| crystal | symmetry | theory | bulk modulus [GPa] |
|---|---|---|---|
| AuAsSe | #29 | r²SCAN+D4 | 41 |
| Co2Y3Ge3 | #63 | PBEsol | 107 |
| PTeS3 | P21/m | r²SCAN+rVV10 | 24 |
| MgNa2SiO4 | #7 | r²SCAN | 80 |
| YCo12B6 | R-3m | r²SCAN | 215 |
| Co3FeZr2 | #166 | r²SCAN | 157 |
| VCrScSe4 | #8 | r²SCAN | 63 |
| NbBa3As3O | #62 | r²SCAN | 41 |
| Cs2P2S6 | Immm | r²SCAN+rVV10 | 12 |
| CrRb2O3 | #11 | r²SCAN+U | 36 |
| ZnAlON | Pmc21 | r²SCAN+rVV10 | 175 |
| IrTcHf2 | #225 | r²SCAN | 216 |